Calculated properties

LDA predicts that cristobalite-type AlPO4 (I-4) has a total energy with respect to the Cmcm structure of 14.67 meV atom⁻¹.